| compound | functional | remark | theoretical E_gap (incl. tail states) [eV] |
|---|---|---|---|
| melt-quenched amorphous 90SiO2·10MgO | DFT (r2SCAN) | a learned potential made the glass | 4.83 |
| melt-quenched amorphous 45.5La2O3·36.4Al2O3·18.2SiO2 | hybrid DFT (HSE06) | a learned potential made the glass | 5.31 |